LDA predicts that Cs1 Pt2 Se3 in R-3m, #166 has a CBM effective mass of 0.35 m_e.
mBJ gives cristobalite-type BPO4 in I-4 (+1.6% biaxial strain in the (001) plane) a CBM effective mass of 0.70 m_e.
SCAN predicts that Sc2InGaN4 in Pmm2 (+1% biaxial strain in the (001) plane) has a CBM effective mass of 0.32 m_e.
r²SCAN predicts that Cu3 In2 O6 Sc1 in C2/m, #12 ([010] axis strained uniaxially by +1.5%) has a CBM effective mass of 0.56 m_e.
GGA-PBEsol gives Na1 O6 Sc1 Zr2 in Pmm2, #25 a CBM effective mass of 0.78 m_e.
GGA-PBEsol gives ordered Si0.75Ge0.25O2 in C2, #5 (+1.12% [010]/[001] shear strain) a CBM effective mass of 0.59 m_e.
GGA-PBEsol predicts that Na4LiF5 in R-3m has a CBM effective mass of 0.61 m_e.
GGA-PBE predicts that O6 Pb2 Sn1 Zr1 in P4mm, #99 has a CBM effective mass of 0.44 m_e.
GGA-PBE predicts that Y2BiSbO7 in Imma (+1.8% shear strain between [001] and [010]) (remark: doubtful) has a CBM effective mass of 0.74 m_e.
GGA-PBEsol gives Ag1 As1 Au1 K4 Sb1 in Cm, #8 (+0.75% (001) biaxial strain) a CBM effective mass of 0.31 m_e.
LDA gives As1 Bi1 K2 S6 Sn1 in P3, #143 (+3% (0001) biaxial strain) a CBM effective mass of 0.75 m_e.
PBE+D3(BJ) gives ordered Rb0.6Na0.4Br in I4/mmm, #139 a CBM effective mass of 0.37 m_e.